Calculated properties

| compound | space group | system | theory | remark | result |
|---|---|---|---|---|---|
| reaction HF* → F* + H* on Ni/Si-terminated NiSi(010) (axes b < a < c) | - | - | RPBE//rev-vdW-DF2 | not checked against measurements | reaction energy with each species adsorbed separately -1.64 eV |
| OH/RhSi(011) adlayer system with Si termination (MnP-type, b < a < c) | - | 1.58 nm² cell | optB88-vdW//rev-vdW-DF2 | not checked against measurements; the surface itself rearranges; at best metastable in rev-vdW-DF2 | mean formation energy per adsorbate at 13.9 per nm², against H2O(g) and H2(g) -0.73 eV |
| baddeleyite-type hafnium dioxide | - | N_i–H_i, charge 0, C1 symmetry, atom: the defect's N, with 1 H, 1 O and 3 Hf as neighbours | r2SCAN | - | on-site IFC along the stiffest principal axis (rest of the lattice fixed) 51.1 eV/Å²; on-site force constant along the intermediate principal axis (all other atoms fixed) 24.4 eV/Å²; self-force constant along the softest principal axis with the rest of the lattice frozen 14.9 eV/Å² |
| gas-phase reaction Pd(EtCp)2 → Pd(EtCp) + EtCp | - | - | ωB97M-V//PBE0-D3(BJ) | not checked against measurements; a ground state's spin is unsure | bond strength as the dissociation enthalpy at T = 298 K 233.1 kJ/mol; reaction free energy at 298 K and 1 bar 173 kJ/mol; reaction free energy at 500 K and 1 bar 131 kJ/mol; reaction free energy at 700 K and 1 bar 89 kJ/mol |
| reaction Ti(Cp)* → Ti(cyclo[CCHCHCHCH])* + H* on N/Ti-terminated TiN(100) | - | - | rev-vdW-DF2 | this method missed its lab check | activation barrier relative to the adsorbed reactant 1.42 eV |
| gaseous MnH(CO)3 | - | name: tricarbonylhydridomanganese | ωB97X-D3(BJ) | a ground state's spin is unsure | d(Mn–H) 1.604 angstrom; shortest centre–ligand Mn–C bond distance 1.857 angstrom; maximum centre-to-ligand Mn–C distance 1.947 angstrom; narrowest C–Mn–C angle 98 deg; widest C–Mn–C angle 162 deg; narrowest C–Mn–H angle 81 deg |
| beta-trisilicon tetranitride | P6_3/m | C_N–Al_Si, charge +1, spin 1/2, on the N site with 3 Si at a mean 1.73 Å, about C1 symmetry | HSE06 | - | net spin magnetization summed over all Al sites 0.07 electrons; net spin magnetization summed over all C sites 0.60 electrons; net spin magnetization summed over all N sites 0.28 electrons; net spin magnetization summed over all Si sites 0.05 electrons |
| the reaction RuO(tmm)* → RuO* + tmm* on Ru(0001) | - | tmm: trimethylenemethane | harmonic transition-state theory on optB88-vdW//rev-vdW-DF2 | the same calculation in rev-vdW-DF2 missed its lab check on barriers | log10 k_f(200 °C) in s⁻¹ 6.5; log10 k_f(300 °C) in s⁻¹ 7.7; log10 k_f(400 °C) in s⁻¹ 8.6; log10 of the backward rate constant in site⁻¹ s⁻¹ at 300 °C and unit coverages 6.6 |
| InAl7N8 | Cm | point defect Sn_Al, an ordered alloy, on the 2a site with 4 N neighbours at a mean 1.91 Å | DD-RSH-CAM | a lower state may be missing; a further charge may be stable; this method missed its lab check | most positive stable charge state 1 e; lowest stable net charge -1 e |
| isolated system of one neutral titanium atom and one neutral selenium atom | - | lowest electronic state found, head-on collision, by centre-of-mass energy | scalar-relativistic CCSD(T) | not checked against measurements | distance of closest approach r_0 at E = 3000 eV 0.3774 angstrom |
| ZrO2:Ba,Ta (3.12 and 6.25 cat%, respectively) in the monoclinic P21/c phase | - | stress-free, one quasi-random Zr29Ta2BaO64 cell | HSE06 | not checked against measurements | shortest pseudocubic lattice parameter 5.167 angstrom; intermediate pseudo-cubic cell parameter 5.213 angstrom; largest pseudocubic lattice parameter 5.330 angstrom |
| a-SiO2 (4.1 OH/nm²) | - | reaction O-H* + Hf(OiPr)4 → O-Hf(OiPr)3* + iPrOH (Hf(OiPr)4 = tetraisopropoxohafnium) at a full inhibitor layer of acetic acid (bound by AcOH + OH* → C2H3O2* + H2O; 3.4 per nm²), 1.45 nm² cell, gas at 10 Pa | transition-state theory on HSE06-D3(BJ)//r²SCAN+rVV10 | not checked against measurements; from a constrained structure, not a true saddle; one patch of a glass that a learned potential made; the separated products may be too high; the slab has a lower form; the true top may be higher; with estimated vibrations | log10 of the net rate per site in s⁻¹ at 150 °C, ignoring competing reactions 1.6; log10 of the net rate per site in s⁻¹ at 250 °C, ignoring competing reactions 0.3; log10 of the net rate per site in s⁻¹ at 350 °C, ignoring competing reactions -0.6 |
| bare W(110) versus amorphous Si3N4 with 4.3 NH2 and 4.3 NH per nm² | - | initial uptake of tetrakis(ethylmethylamido)hafnium after the inhibitor acetylacetone (enol) (100 Pa; a layer with a one-molecule gap in each cell wherever it stays), precursor at 10 Pa | transition-state theory on rev-vdW-DF2//r²SCAN+rVV10 (no better than guessing on published processes) | this method missed its lab check on sticking probabilities; first steps on ideal surfaces, not a film's selectivity; one patch of a glass that a learned potential made; the slab has a lower form; this approach missed its lab check on selectivity; uptake on W(110) is rough | orders of magnitude by which uptake on W(110) is faster than on Si3N4 at 150 °C -4.8; orders of magnitude by which uptake on W(110) is faster than on Si3N4 at 250 °C -4.3; orders of magnitude by which uptake on W(110) is faster than on Si3N4 at 350 °C -4.0 |
| Li2La2Si3 | Cmcm | r2SCAN structure, axes a < c < b | PBEsol | - | ballistic conductance per unit area across the (001) plane 0.114 ×10¹⁵ S/m²; ballistic conductance per unit area across the (100) plane 0.115 ×10¹⁵ S/m²; ballistic conductance per unit area across the (010) plane 0.0679 ×10¹⁵ S/m²; ballistic conductance per unit area across the (110) plane 0.115 ×10¹⁵ S/m²; ballistic conductance per unit area across the (101) plane 0.116 ×10¹⁵ S/m²; ballistic conductance per unit area across the (011) plane 0.110 ×10¹⁵ S/m² |
| elementary step *Si(CH3)3(OC(CF3)(CHC(CF3)(O))) → *Si(CH3)2(OC(CF3)(CHC(CF3)(O))) + *CH3 over Ir(111) | - | - | harmonic transition-state theory on RPBE//rev-vdW-DF2 | the reactant is unbound in this method, so this means little | log10 k_f(200 °C) in s⁻¹ -2.5; log10 k_f(300 °C) in s⁻¹ 0.0; log10 k_f(400 °C) in s⁻¹ 1.8 |
| reaction Ir(CH3CH(CH2)CH3)(CO)3* → Ir(CH3C(CH2)CH3)(CO)3* + H* on Al/Ir-terminated IrAl(110) | - | - | rev-vdW-DF2 | this method missed its lab check; further bonds break past the saddle | activation barrier relative to the adsorbed reactant 0.62 eV |
| HfO2 (polar orthorhombic, No. 29) doped with Ca and Nb on 3.12% and 6.25% of the cation sites respectively | - | stress-free, one quasi-random Hf29Nb2CaO64 cell | r²SCAN+rVV10 | not checked against measurements | calculated bandgap energy (counting any defect levels) 3.50 eV |
| C interstitial segregant at the (101)[010] symmetrical tilt grain boundary in CuAl2 (θ phase) | - | most stable interstitial site, one solute atom per 0.92 nm² | r2SCAN | not checked against measurements; a lower structure of the clean boundary exists | ΔE for moving the solute from an interstitial site in bulk CuAl2 to the segregation site (negative = downhill) -0.64 eV |
| the transition state of the gas-phase reaction HfCpCl3 + cyclo[CH2SiH2CH2SiH2] → Hf(CH2SiH2CH2SiH2(cyclo[CHCHCHCHCH]))Cl3 | - | singlet path; second reactant: a molecular model of a carbosilane ring of two Si; surface modeled: a low-k organosilicate | ωB97X-D3(BJ) | another of the model's groups binds in the highest saddle, which may lie too low | length of the developing silicon–carbon bond 2.47 angstrom; Mayer bond order (MBO) of the Si–C bond being formed 0.31 |
| BeBr + Br⁺ + 2e⁻ channel in the electron ionization of gas-phase BeBr2 | - | - | CCSD(T)//ωB97X-D3(BJ) | not checked against measurements | thermochemical reaction threshold ΔE(0 K) 16.50 eV |
| IGZO | R3m | point defect Ta_Zn, ordered model, charge +3, no free-carrier scattering, averaged over directions | r²SCAN + T-matrix and Boltzmann transport | this method missed its lab check on dopants that give free carriers; the defect's scattering is probably a little low; the real, disordered material conducts heat much less well | κ_L at 300 K with 1 × 10¹⁷ defects/cm³ 24.7 W/m·K; phonon heat conductivity for 1 × 10¹⁸ defects per cubic centimetre at 300 K 24.5 W/m·K; lattice thermal conductivity κ_l (300 K, 1e19 defects/cm³) 22.8 W/m·K; κ_ph (T = 300 K, N_def = 1 × 10²⁰ cm⁻³) 16.5 W/m·K; lattice thermal conductivity κ_L (300 K, 1e21 defects/cm³) 8.31 W/m·K |
| (Ga, W) co-doped anatase TiO2 (2 Ga_Ti + 1 W_Ti in 16 f.u.) | - | lowest arrangement found, stress-free, space group P-4m2, the ideal anatase cell's axes a ≤ b, single domain at 0 K and fixed strain | r²SCAN+rVV10 with PBEsol's Born charges and ε∞ | this method missed its lab check | large-signal permittivity along b over ±1 MV/cm 47.0; field-induced polarization along b at 1 MV/cm 4.07 μC/cm²; dielectric energy density at an applied field of 1 MV/cm in the b direction 2.02 J/cm³ |
| adlayer of iPr-dad on Co(0001) | - | 1.33 nm² cell, iPr-dad: 1,4-diisopropyl-1,4-diazabutadiene | r²SCAN+rVV10//rev-vdW-DF2 | not checked against measurements; its magnetic state may differ from rev-vdW-DF2's | average adsorption energy per adsorbate at a coverage of 0.8 nm⁻² (negative if bound) -2.89 eV; average adsorption energy per adsorbate at a coverage of 1.5 nm⁻² (negative if bound) -2.83 eV; average adsorption energy per adsorbate at a coverage of 2.3 nm⁻² (negative if bound) -2.28 eV |
| ClF3 adsorbed on hydroxylated wurtzite ZnO(10-10), with 3.0 terminal OH, 3.0 bridging OH and 3.0 H2O per nm² | - | coverage 0.75 per nm², reacted: split into OFCl (with O from the surface, unbound) and 2 × F (on Zn), 2 Cl-F bonds opened | RPBE-D3//r²SCAN+rVV10 | not checked against measurements; other products may be lower | energy of reactive adsorption from the gas phase, negative for exothermic adsorption -2.23 eV |